Simulation summary

At the r2SCAN level, Na3MoN3 [Cmc21] shows a net moment of 0.0 μB per atom.
At the r²SCAN+rVV10 level, CuInGe2P4 [P-3m1] shows a net moment of 0.0 μB per atom.
According to r2SCAN, MgIn2Ga [Cmcm] has a net moment of 0.0 μB per atom.
According to r²SCAN+rVV10, LaYNiS5 [C2/m] (remark: the magnetic order is undecided) has a net moment of 0.0 μB per atom.
According to r²SCAN+U, HfTi3O5 [C2/m] has a net moment of 0.0 μB per atom.
At the r2SCAN level, MnCoGa [P-3m1] shows a net moment of 0.0 μB per atom.
According to r²SCAN+U, T′-Nd2CuO4 (remark: 4f moments left out) has a net moment of 0.0 μB per atom.
According to r2SCAN, YIn3O3 [P4/nmm] has a net moment of 0.0 μB per atom.
At the r²SCAN+rVV10 level, Bi3GaSe6 [Pnma] shows a net moment of 0.0 μB per atom.
At the r2SCAN level, Mn4H3 [P-42m] shows a net moment of 0.0 μB per atom.
According to r²SCANh, Li3Ag2Al5S10 [Pc] has a net moment of 0.0 μB per atom.
According to r²SCAN+rVV10, stannite Cu2HgSiTe4 [I-42m] has a net moment of 0.0 μB per atom.
According to r²SCAN+rVV10, Si2As2O7 [P-3] has a net moment of 0.0 μB per atom.
At the r²SCAN+U level, Ba2NiTe3O12 [R-3m] (remark: the magnetic order is undecided) shows a net moment of 0.0 μB per atom.
According to r2SCAN, Mn4Ni3Cu9 [P4/mmm] has a net moment of 0.0 μB per atom.
According to r2SCAN, YNb3C3 [P1] has a net moment of 0.0 μB per atom.
According to r2SCAN, TaIrB [Pnma] has a net moment of 0.0 μB per atom.
At the r²SCAN+U level, KSrLaTi2ReO9 [P3m1] shows a net moment of 0.0 μB per atom.
According to r2SCAN, brookite TiO2 [Pbca] has a net moment of 0.0 μB per atom.
At the r2SCAN level, CuIn2Ge2N5 [P21] shows a net moment of 0.0 μB per atom.
According to r2SCAN, NiTh4N3 [Cmcm] has a net moment of 0.0 μB per atom.
At the r²SCAN+rVV10 level, Mn5CP2 [Pbam] (remark: the magnetic order is undecided) shows a net moment of 0.0 μB per atom.
According to r2SCAN, CaZn2O3 [Pmn21] has a net moment of 0.0 μB per atom.
According to r²SCAN+rVV10, VTe [P4/nmm] has a net moment of 0.0 μB per atom.